First-principles data

At the GW (G0W0 from PBEsol) level, Zn3S2Se (P3m1) (+1.2% biaxial strain in the (11-20) plane) shows a theoretical smallest direct gap of 2.128 eV.

At the LDA+U level, BaPbNb2O6 (P4/mmm) shows a density of states within about 0.2 eV of the Fermi level of 0.293 states/eV per atom.

At the LAK level, BaRu2P2 (I4/mmm) shows a density of states within about 0.2 eV of the Fermi level of 0.329 states/eV per atom.

At the PBEsol+U level, MnFeC2O6 (R-3) shows a largest spin moment on one atom of 4.657 μB.

At the WC level, In2TeS (Ima2) shows a formation energy of -0.35 eV per atom.

At the DFT-PBEsol level, LiBiO3 (R-3c) (remark: doubtful) shows a mean electronic relative permittivity of 6.802 and a long-wavelength refractive index (mean over directions) of 2.608.

According to DFT (r2SCAN), LiNiGaCl6 (P-31c) (remark: not the ground state) has a volume of 19.2 Å³ per atom.

According to vdW-DF-C09, B3Al3N4P2 (Cm) has a mean electron effective mass of 0.77 electron masses.

According to DFT (LDA), corundum V2O3 (+2.4% uniaxial strain along [0001]) (remark: doubtful) has a density of states within about 0.2 eV of the Fermi level of 0.399 states/eV per atom and a spin polarisation near the Fermi level of -12.36 %.

According to MACE-MPA-0 (machine-learned potential), SnSi4C3Ge2 (I-4m2) (remark: doubtful: it relaxed to a cell whose proportions differ from the given one's by over 8%) has a volume of 15.4 Å³ per atom.

According to DFT-PBEsol, CoAg (R-3m) (+2.25% uniaxial strain along [0001]) has a density of states within about 0.2 eV of the Fermi level of 1.103 states/eV per atom, a mean Fermi velocity of 3.277 10⁵ m/s, a spin polarisation near the Fermi level of -73.31 %, a largest spin moment on one atom of 1.760 μB, an energy relative to the unstrained cell of 4.070 meV/atom and a uniaxial stress, positive in tension of 4.299 GPa.

According to DFT-PBE, Si8Ge3C3Sn2 (P3m1) (+2% uniaxial strain along [0001]) has a lattice constant a of 3.697 Å, a lattice constant c of 25.63 Å, a density of 3.918 g/cm³, a mean distance to the nearest neighbour of 2.206 Å, a shortest distance from C to its first shell of neighbours of 1.890 Å and a longest distance from C to its first shell of neighbours of 2.248 Å.